Q: What does PBE0-D3(BJ)/SMD//B3LYP-D4 give for the SiH(OSiH3)2–OSiH3 + HF2⁻ reaction in water (Si–O cleavage, cluster model of HSQ) (plus 3 explicit H2O, etchant conc. 1 M, proceeding associatively) (remark: this method missed its lab check)?
A: The Gibbs energy of the product complex relative to the separated reactants (25 °C) is 23.3 kJ/mol.

Task: estimate the r2SCAN+rVV10 result for the etch step (*C)2(*CH)CH + HF(g) → (*C)2(*CH)CF + H2(g) (HF replacing H) on diamond(100)-(2×1) with each dimer atom capped by one H (cell area 1.01 nm²) (remark: charges from the smooth valence density).
Answer: Bader charge of the reacting C atom at the transition state 0.08 e and Bader charge of the reacting F atom at the transition state -0.73 e